Computed values

rhombohedral Pd3Cu3Sn2 in R-3m
functional: revTPSS
density of states within about 0.2 eV of the Fermi level: 0.351 states/eV per atom

cubic CoNiSi in F-43m
functional: PBEsol
density of states within about 0.2 eV of the Fermi level: 1.584 states/eV per atom
mean Fermi velocity: 1.925 10⁵ m/s
spin polarisation near the Fermi level: -65.79 %
largest spin moment on one atom: 1.194 μB

hexagonal Cr4GaAlC2 in P-6m2
functional: PBE
density of states within about 0.2 eV of the Fermi level: 0.793 states/eV per atom

RuNiCo3 in I4mm
functional: PBEsol
density of states within about 0.2 eV of the Fermi level: 1.598 states/eV per atom
spin polarisation near the Fermi level: -25.66 %
largest spin moment on one atom: 1.783 μB